DFT-PBE predicts that MgBi2SnO6 (Cm) has a mean atomic volume of 14.5 A^3/atom.
DFT-PBE predicts that HfO8Zr3 (Pmm2) (+3% biaxial strain in the (001) plane) has a unit-cell edge length a of 3.725 Å, a length of lattice vector b of 7.448 Å, a c-axis lattice parameter of 5.213 Å, a ρ of 6.662 g/cm³, an avg. NN distance r_NN of 2.103 Å and a shortest Zr–neighbor distance in the first coordination shell of 2.101 Å.